DFT results

NbOI2, sheet
functional: GGA-PBEsol
electron affinity: 4.36 eV

Ni2Pd (P-6m2)
functional: SevenNet-l3i5 (machine-learned potential)
remark: without LO-TO splitting
highest Γ-point phonon frequency: 303 cm⁻¹

NbMo3S7Se (P3m1), (0001) in-plane biaxial strain of +1%, no out-of-plane cell relaxation
functional: rev-vdW-DF2
remark: doubtful
density of states within about 0.4 eV of the Fermi energy: 0.191 states/eV per atom

ZrPtSe4 (P2/m)
functional: DFT-LDA
density of states within about 0.2 eV of the Fermi energy: 0.080 states/eV per atom